Compound & Space group & Case & observed & Theory & Remark & Electron work function [eV] \\
\hline
YPdAuIn & F-43m & (110) surface, 9.6 Å film & - & DFT (r2SCAN) & - & 3.60 \\
Cu$_{3}$Sr$_{2}$O$_{5}$ & #65 & (100) face, d$_{slab}$ = 7.8 Å & - & r²SCAN+D3(BJ) & - & 4.27 \\
MgPtNiAl & F-43m & (110) surface, 4.3 Å film & - & DFT (r2SCAN) & - & 4.07 \\
Sn$_{2}$Al$_{3}$PtCa$_{3}$ & - & thin (10-10)-oriented layer, approximately 12 Å thick, indexed in the unit cell of the ordered structure & - & DFT-PBEsol & - & 3.32 \\
CuNi$_{3}$Co$_{3}$ & #176 & (0001) face, d$_{slab}$ = 10.0 Å & - & hybrid DFT (HSE06) & doubtful: the cells may be in different spin or electronic states, so their differences needn't come from the stated change & 4.30 \\
Tl$_{3}$Yb & - & thin (111)-oriented layer, approx. thickness 8 Å, In instead of the outermost Tl & - & DFT (r2SCAN) & - & 3.76 \\
PdLa$_{2}$Ca & #62 & (001) face, d$_{slab}$ = 9.6 Å & - & r²SCAN+rVV10+SOC & - & 3.11 \\
InAg$_{2}$ & - & thin (001)-oriented layer, film thickness ca. 12 Å, {0001} surface in the underlying hexagonal setting, Ga substitution at the outermost In positions & - & hybrid DFT (HSE06) & - & 4.35 \\
TiCrSiN & #160 & (11-20) face, d$_{slab}$ = 7.2 Å & - & DFT (r2SCAN) & - & 3.63 \\
RuAsTe & #14 & (001) face, d$_{slab}$ = 8.8 Å & - & DFT (r2SCAN) & - & 4.62 \\
In$_{3}$PtIr$_{2}$Mg$_{3}$ & #189 & (10-10) face, d$_{slab}$ = 6.6 Å & - & hybrid DFT (HSE06) & doubtful & 4.19 \\
Au5CuSn6 & P-31m & (10-10) surface, 19.3 Å film & - & DFT-PBEsol & - & 4.52 \\
Al$_{2}$Cu$_{2}$Ag & #127 & (100) face, d$_{slab}$ = 10.7 Å & - & DFT (r2SCAN) & - & 4.49 \\
WTa$_{3}$ & - & thin (110)-oriented layer, approx. thickness 9 Å, V instead of the outermost W & - & DFT-PBEsol & - & 4.77 \\
Y$_{3}$Ge$_{2}$ & #127 & (101) face, d$_{slab}$ = 7.3 Å & - & AM05 & - & 2.54 \\
AgLa$_{3}$Mg$_{2}$ & #123 & (110) face, d$_{slab}$ = 11.0 Å & - & DFT (LDA) & - & 3.22 \\
PdCr$_{2}$Te$_{6}$ & - & neutral Te vacancy in a sheet, 36-atom host supercell & - & DFT (r2SCAN) & - & 5.27 \\
RhSc$_{3}$ & #62 & (100) face, d$_{slab}$ = 9.8 Å & - & DFT (r2SCAN) & - & 3.26 \\
Ag$_{2}$RuSc$_{3}$ & - & thin (110)-oriented layer, approximately 9 Å thick, indexed in the unit cell of the ordered structure & - & HSE12 & - & 3.65 \\
Ga$_{2}$Ti$_{3}$N & #213 & (001) face, d$_{slab}$ = 8.5 Å & - & DFT (r2SCAN) & - & 3.78 \\
InAgAu$_{2}$Sb & #156 & (11-20) face, d$_{slab}$ = 8.6 Å & - & MS-PBEl & - & 4.37 \\
Ni$_{8}$Nb & - & thin (100)-oriented layer, around 11 Å thick, {110} surface in the parent cubic setting, substitutional Pd on the outermost Ni sites & - & HSEsol & doubtful & 4.62 \\
BaSr2Au6 & P6/mmm & (10-10) surface, 21.4 Å film & - & DFT (r2SCAN) & - & 3.52 \\
Nb$_{5}$Ge & #65 & (010) face, d$_{slab}$ = 6.8 Å & - & DFT-PBEsol & - & 5.01 \\
MoW$_{4}$Nb$_{3}$ & #99 & (110) face, d$_{slab}$ = 11.2 Å & - & hybrid DFT (HSE06) & - & 4.70 \\
MoPAs & #36 & (010) face, d$_{slab}$ = 22.9 Å & - & DFT-PBEsol & - & 4.79 \\
InCuAgSc & #216 & (110) face, d$_{slab}$ = 6.9 Å & - & r²SCAN+D3(BJ) & - & 4.23 \\
AlB2-type HfB2 & P6/mmm & (11-20) surface, 7.8 Å film & HfB2 (P6/mmm): work function 3.6 eV (298 K) & DFT (LDA) & - & 4.34 \\
Pd$_{4}$RhSc$_{5}$ & #123 & (101) face, d$_{slab}$ = 12.8 Å & - & r²SCAN+SOC & - & 3.55 \\
PdAuSb2 & - & (10-10) film, about 15 Å thick, with As for the outermost Sb & - & DFT (r2SCAN) & - & 4.90 \\
RuFe2Al3 & P4/mmm & (110) surface, 4.1 Å film & - & PBEsol+SOC & - & 4.68 \\
Ti$_{3}$Nb$_{2}$C$_{5}$ & #12 & (110) face, d$_{slab}$ = 8.7 Å & - & r²SCAN+D3(BJ)-ATM & - & 3.48 \\